DFT results

[HISS] Au8Ag3 (C2/m), (100) surface, 4.4 Å film (remark: doubtful): WF = 5.01 eV
[DFT-LDA] Ti2AgAl3 (Cmmm), (010) surface, 12.4 Å film: WF = 4.32 eV